Simulation summary

According to ωB97M-V/SMD//B3LYP-D4 with no outer waters, the monocation [Cu(C6H12NO4)(H2O)2]⁺ in water solution (distorted octahedral, doublet, ligand bound by 2 alcohol OH, 1 amine N and 1 carboxyl O, protonated at coordinated alcohol O ×2; ligand, in any protonation state: bicinate) has an IAO charge on Cu of 1.38 e, an intrinsic atomic orbital charge on the bicinate ligand of -0.57 e, an IAO charge per coordinated H2O (avg.) of 0.09 e, an intrinsic atomic orbital (IAO) charge of the most positive hydrogen of 0.439 e and a Cu atomic spin density of 0.73.